Computed values

hexagonal Sc₃ZrB₈ (space group No. 191); r2SCAN meta-GGA; volumetric mass density 4.28 g/cm^3; formation energy with respect to competing phases 4 meV atom⁻¹; energy of cohesion 6.55 eV/atom; total DOS at the Fermi energy 0.24 per eV per atom
triclinic AgZn₃GaS₅ (space group No. 1); r2SCAN+rVV10; volumetric mass density 4.41 g/cm^3; formation energy with respect to competing phases 13 meV atom⁻¹; energy of cohesion 3.48 eV/atom